Calculated properties

formula  case  method  remark  areal density of contacts from the film's O to the electrode's Hf [per nm²]  shortest length of contacts from the film's O to the electrode's Hf [Å]  mean length of contacts from the film's O to the electrode's Hf [Å]  areal density of contacts from the film's Zr to the electrode's Hf [per nm²]  shortest length of contacts from the film's Zr to the electrode's Hf [Å]  mean length of contacts from the film's Zr to the electrode's Hf [Å]
a shorted capacitor of polar (Pca21) Hf0.5Zr0.5O2 (001) between Hf(0001) electrodes  8 cation planes thick, ordered alloy, hcp Hf strained to fit the film, abrupt single-domain model, polarization counted from cubic fluorite, at the interface that the polarization points toward  r2SCAN+rVV10  not checked against measurements; the electrode is strained by up to 5.1%  12.6  2.10  2.20  16.4  2.96  3.47